We ran DFT-HSE06 on Al2 Cu1 Ir2 Ni1 Zr2 (P-4m2, no. 115) and found that its formation energy per atom is -0.8 eV per atom.

When the Hf2 Ir1 N1 Zr1 (110) surface (Cmcm, no. 63) (film thickness 6.2 Å) is calculated with DFT-HSE06, the electron work function is 2.9 eV.

When the Ge2 Hf1 Ta2 (101) surface (P4/mbm, no. 127) (film thickness 12.5 Å) is calculated with r²SCAN+SOC (remark: doubtful: it includes the strain energy of another functional's geometry), the surface energy is 2.4 J m⁻².

When the (001) surface of TaW2Mo8 (C2/m) (17.8 Å film) is calculated with DFT-PBEsol, the electron work function is 4.1 eV.

We ran DFT-PBEsol on the point defect Bi_Se in Ag3 Br1 Se3 Te1 (R3m, no. 160) (substitution level 1/12) and found that its total spin magnetic moment of the cell is 1 Bohr magnetons and its largest local magnetic moment (spin contribution) is 0.268 Bohr magnetons.

When TaNbW2C3 (R3m) is calculated with DFT-HSE06, the mean density of states in a window of roughly ±0.4 eV centred on EF is 0.354 states/eV per atom.

We ran r²SCAN+rVV10 on the (100) surface of NiSiSe (Pca21) (8.5 Å film) and found that its conduction band minimum below the vacuum level is 4.7 eV.

We ran PET-OMat-S (machine-learned potential) on the Ag1 Cu2 Pt1 (11-20) surface (R-3m, no. 166) (film thickness 5.4 Å) and found that its surface energy is 1.5 J m⁻².

When Bi1 C4 Ga4 Ta7 (P-6m2, no. 187) (dopant pair: middle) is calculated with DFT-HSE06 (remark: doubtful: it includes the strain energy of another functional's geometry), the pair binding energy (negative = bound) is -0.694 eV.

We ran TM on the C1 O3 Tl2 (001) surface (C2/m, no. 12) (film thickness 19.2 Å) and found that its conduction band minimum below the vacuum level is 2.8 eV.

When the Cu1 Ge2 Sr2 (001) surface (C2/m, no. 12) (film thickness 9.9 Å) is calculated with DFT-PBEsol, the surface energy is 0.8 J m⁻².

When the point defect As_Si in Mn4 Si1 V3 (R-3m, no. 166) (substitution level 1/4) is calculated with DFT-r2SCAN (remark: doubtful), the substitutional energy is 1.1 eV.

We ran DFT-r2SCAN on the Bi1 Ga1 Pt2 Zr2 (110) surface (I-42d, no. 122) (film thickness 11.2 Å) and found that its mean nearest-neighbour distance is 2.642 Å, its film thickness (nucleus to nucleus) is 9.684 Å and its minimum nearest-neighbour distance is 2.577 Å.

We ran DFT-r2SCAN on Co2 Ni1 Si5 V1 (P3m1, no. 156) and found that its calculated VBM–CBM gap is 0.0 eV.

We ran DFT-HSE06 on the neutral point defect Zn_Te in Hg2 Se4 Te1 Zn3 (R3m, no. 160) (supercell size: 40 atoms) and found that its calculated maximum bandgap in the neighbourhood of the Fermi energy is 0.542 eV and its calculated E_gap (HOMO-LUMO) is 0.000 eV.

We ran DFT-r2SCAN on As5 Ga4 In1 (Cm, no. 8) and found that its V/N is 24 Å³ per atom.